- sulvanite-type Cu₃NbS₄, Nb_{Cu}⁰ center, 32-atom cell, chemical potentials of the pure elements: DFT-PBE (remark: doubtful: it includes the strain energy of another functional's geometry) formation energy 1.3 eV
- MgZnO2 (R-3m), neutral Mg vacancy, 28-atom cell, from the pure elements: DFT-PBE formation energy 7.0 eV
- CdHgZnS3 (P3m1), neutral Zn vacancy, 24-atom cell, from the pure elements: MACE-MPA-0 (machine-learned potential) formation energy 3.1 eV
- CGeSi₄ (Imm2), Hᵢ⁰ center, 30-atom cell, chemical potentials of the pure elements: DFT-PBEsol (remark: doubtful: it includes the strain energy of another functional's geometry) formation energy 0.2 eV
- MgCd3Zn2O6 (P3m1), neutral Zn-on-Cd antisite (site 3 of 3), 48-atom cell, from the pure elements: DFT-PBEsol formation energy -1.1 eV
- LiNaNb₂O₆ (R3), Na_{Nb}⁰ center (site 2 of 2), 40-atom cell, chemical potentials of the pure elements: DFT-PBEsol (remark: doubtful: it includes the strain energy of another functional's geometry) formation energy 12.7 eV
- C₃NbSi₂ (P3m1), Nbᵢ⁰ center, 24-atom cell, chemical potentials of the pure elements: DFT-PBEsol formation energy 4.1 eV
- Sn2GeSiO8 (Cmm2), neutral O vacancy (site 1 of 4), 24-atom cell, from the pure elements: SCAN (remark: doubtful: it includes the strain energy of another functional's geometry) formation energy 4.6 eV
- ClILi₂ (R3̄m), I_{Cl}⁰ center, 28-atom cell, chemical potentials of the pure elements: MACE-MPA-0 (machine-learned potential) formation energy 1.2 eV
- GeO₈Zr₃ (I4̄2m), V_{Zr}⁰ center (4-fold site), 24-atom cell, chemical potentials of the pure elements: DFT-PBE formation energy 16.0 eV
- Ba₂O₆TaTi (P4/mmm), Hᵢ⁰ center, 30-atom cell, chemical potentials of the pure elements: DFT-PBEsol formation energy 1.7 eV
- WMoCuAl5 (P4/mmm), neutral Al-on-W antisite, 32-atom cell, from the pure elements: DFT-PBE formation energy 1.5 eV
- MoNbS₄ (Pmma), Fᵢ⁰ center, 24-atom cell, chemical potentials of the pure elements: optB88-vdW (remark: doubtful: it includes the strain energy of another functional's geometry) formation energy -0.3 eV
- HfMo₂ (Fd3̄m), V_{Mo}⁰ center, 24-atom simulation cell, Hf-rich chemical potentials: PET-OMAD-S (machine-learned potential) formation energy 2.5 eV
- C₅Nb₂Ta₃ (C2/m), V_{C}⁰ center (site 2 of 3), 30-atom cell, chemical potentials of the pure elements: DFT-PBE (remark: doubtful: it includes the strain energy of another functional's geometry) formation energy 0.5 eV
- As₂GaIn₄Sb₃ (Cm), Ga_{Sb}⁰ center (site 3 of 3), 30-atom cell, chemical potentials of the pure elements: r2SCAN+rVV10 (remark: doubtful: it includes the strain energy of another functional's geometry) formation energy 1.4 eV